Task: estimate the HISS result for interstitial O near the interface of amorphous Al2O3 on amorphous InGaZn4O7 (5.4 Å into the amorphous Al2O3 from interface 2, bonded to 1 O at charge +2, bonded to 4 Al at charge -2) (remark: one site in one model; the glass itself may hold the carrier; the defect moves or rebonds away from this site; not converged with the cell's size; its depth differs with its charge; the same calculation in HSE06 missed its lab check).
Answer: 0/-2 CTL referenced to the VBM of amorphous InGaZn<sub>4</sub>O<sub>7</sub> 2.48 eV

Task: estimate the HSE06 result for O vacancy with added N near the amorphous HfO<sub>2</sub>/amorphous InGaZn<sub>4</sub>O<sub>7</sub> interface (distance from interface 1 into the amorphous HfO<sub>2</sub>: 1.0 Å) (remark: one site in one model; a metastable level; the glass itself may hold the carrier; includes a wider rearrangement of the stack; this method missed its lab check).
Answer: +1/0 CTL referenced to the VBM of amorphous InGaZn<sub>4</sub>O<sub>7</sub> 2.31 eV